First-principles data

According to r2SCAN, the (112) facet of NaVN2 (space group I-42d, No. 122) has a surface energy σ of 1.5 J m⁻².
According to r2SCAN+U, fayalite (Fe2SiO4) (remark: without scattering by spins) has an a-axis lattice thermal conductivity κ_lat at 300 K (r2SCAN+U, phonon BTE) of 2.23 W/mK and an orientation-averaged κph at 300 K with all elements monoisotopic (Boltzmann transport, r2SCAN with a Hubbard U correction) of 4.07 W/mK. In experiments on Fe2SiO4 (Pnma), the thermal conductivity is 3.5 W/(m K) (296 K).
According to r2SCAN, OsGe2 (space group C2/m) has an atomic volume of 16 Å³/atom.
According to r2SCAN, MgW6O12 (space group R3, No. 146) has a ΔHf of -2.1 eV atom⁻¹.
At the r2SCAN+U level, AlCr(BO3)2 (space group R-3, No. 148) (temperature: 300) (remark: without scattering by spins) shows a maximum directional κL at 300 K from the r2SCAN+U phonon Boltzmann transport equation of 43.51 W/mK, an orientation-averaged κph at 300 K with all elements monoisotopic (Boltzmann transport, r2SCAN with a Hubbard U correction) of 42.16 W/mK, an a-axis lattice thermal conductivity κ_lat at 300 K (r2SCAN+U, phonon BTE) of 43.51 W/mK, a κ_lat,b (300 K, BTE, r²SCAN+U) of 43.51 W/mK and a r²SCAN+U Boltzmann transport lattice thermal conductivity κ_lat along [001] at 300 K of 37.20 W/mK.
At the Boltzmann equation in PBEsol level, LuAgMgTe3 (space group R3m) (temperature: 300) shows an average lattice thermal conductivity at 300 K from the Boltzmann transport equation (PBEsol) of 1.07 W/mK, a PBEsol Boltzmann-transport lattice thermal conductivity κl along the lowest-κ direction at 300 K of 0.85 W/mK, a PBEsol-BTE phonon thermal conductivity anisotropy factor (maximum/minimum) at T = 300 K of 1.37, a mean frequency-normalised phonon broadening at 300 K from Boltzmann transport with the PBEsol functional of 6.83 % and a fraction of lattice thermal conductivity due to wave-like tunneling at 300 K from the Boltzmann transport equation with PBEsol of 9.89 %.
According to r2SCAN+U, La2BiFe3O9 (space group P3c1, No. 158) has a calculated minimum direct energy gap of 2.73 eV.
According to HSE06, RbZnAuTe2 (space group Cmme, No. 67) has a ΔHf of -0.7 eV atom⁻¹.
At the r2SCAN level, IrPtSi (space group P4/nmm, No. 129) shows a B0 of 252 GPa.
According to Boltzmann equation in r2SCAN+rVV10, rhombohedral Sb2Te3 (space group R-3m) has a Wigner coherence term as a fraction of the total lattice thermal conductivity at 300 K (r2SCAN, Boltzmann transport) of 9.66 %, a ratio of κL in the most conductive direction to that in the least conductive at 300 K (Boltzmann transport, r²SCAN) of 2.87, a lattice contribution to the thermal conductivity along the least conducting axis at 300 K, calculated by solving the BTE with the r²SCAN functional of 0.72 W/mK, an average relative linewidth ⟨Γ/ω⟩ at 300 K from the r2SCAN phonon Boltzmann equation of 3.21 % and an average lattice thermal conductivity at 300 K from the Boltzmann transport equation with r2SCAN of 1.61 W/mK. Experimentally, Sb2Te3 (R-3m) has a thermal conductivity of 1.63 W/(m K) (300 K, p-type).
At the PBEsol level, In4SeS4 (space group I4/m, No. 87) shows a ΔHf of -0.5 eV atom⁻¹.
At the r2SCAN+D4 level, stibioclaudetite (SbAsO3) shows a lowest zone-center optical phonon frequency of 36 cm⁻¹, a highest Γ-point phonon frequency including LO–TO splitting of 814 cm⁻¹ and an out-of-plane ε0 of 9.33.